First-principles data

Calculations on an O atom (bonded to 2 In and 1 Ga at 1.81 to 2.31 Å) in a-InGaZnO4 at a low density of 4.75 g/cm³ (defect-free, quenched sample 6) with r2SCAN with semicore states (remark: such values missed their lab check; a learned potential made the glass) yield a ¹⁷O C_Q of -4.35 MHz. With scalar-relativistic ωB97M-V, we obtain for a two-atom system of uncharged Au and Pb in free space (lowest electronic state found, relative to the separate atoms) (remark: not checked against measurements; lacks spin-orbit coupling, which matters here) an interaction energy at a separation of 1.2 Å of 168.7 eV, an interaction energy at a separation of 1.3 Å of 110.6 eV, an interaction energy at a separation of 1.4 Å of 71.78 eV, an interaction energy at a separation of 1.5 Å of 46.42 eV, an interaction energy at a separation of 1.6 Å of 29.23 eV and an interaction energy at a separation of 1.8 Å of 10.51 eV. Calculations on BaZn2 (C2/c) (r2SCAN structure, axes c < b < a) with LAK (remark: in the main functional it relaxed into a higher symmetry) yield an average carrier speed at the Fermi level of 5.69 ×10⁵ m/s. With RPBE//rev-vdW-DF2, we obtain for CHNH* decomposition to CH* and NH* over the Si-terminated (210) facet of TiSi (lattice parameters ordered b < c < a) a forward activation barrier from the adsorbed reactant of 0.98 eV. Calculations on Re on Hf's site in monoclinic HfO2 (P21/c) (net spin 1 μB at charge +2 and 2 μB at charge +1) with DD-r2SCAN (remark: the host also self-traps holes; from an extrapolated curve; such barriers missed their lab check, and real ones can be far lower) yield a ΔEb for hole capture, q = +1 (classical, from potential energy curves along the configuration coordinate) of 0.38 eV. Calculations on a C dangling bond (backed by three Si) with added SH near the interface of SiO2 on the polar faces of 4H-SiC (0.9 Å into the 4H-SiC from interface 2, the C face, (000-1), of 4H-SiC against SiO2) with DFT (r2SCAN) (remark: one site in one model; this method missed its lab check) yield a S–H bond length in charge state 0 of 1.342 angstrom, an ωe of the S-H stretch, charge state 0 of 2539 cm⁻¹, an anharmonic S-H stretch vibration wavenumber, q = 0 of 2357 cm⁻¹, a harmonic ν̃(S–D) for defect charge 0 of 1823 cm⁻¹ and an anharmonically corrected S-D stretch wavenumber for charge state 0 of 1731 cm⁻¹. Calculations on the gas-phase reaction Se(nPr)2 → SeH(nPr) + propene with transition-state theory on r2SCAN-D4//PBE0-D3(BJ) (remark: not checked against measurements) yield a log10[k∞(200 °C)/s⁻¹] of -13.9, a log10[k∞(300 °C)/s⁻¹] of -9.0 and a log10[k∞(400 °C)/s⁻¹] of -5.6. Calculations on Si0.5Ge0.5(100)-(2×1) with H-capped dimers (one H per dimer atom) and adsorbed SiCl4 (coverage 0.82 per nm², intact) with r2SCAN+rVV10 (remark: one random arrangement of the alloy) yield a closest-contact distance between adsorbate Cl and surface H atoms not bonded to each other of 2.96 angstrom and a largest Δd(Si-Cl) on adsorption of 0.005 angstrom.